Computed values

β-Si3N4(0001) with 6.0 OH and 6.0 NH per nm², carrying the product of Mo(CO)6 → Mo(CO)5* + CO, H2 adsorbed, 1.50 nm² of surface per supercell; r2SCAN+rVV10 (remark: the slab has a lower form); Δμ per cell on adsorption (positive for positive end outward) 0.00 e Å; ZPE correction to the adsorption energy 0.06 eV; entropy change on adsorption (harmonic approximation, 250 °C, 1 bar) -78 J/(mol K)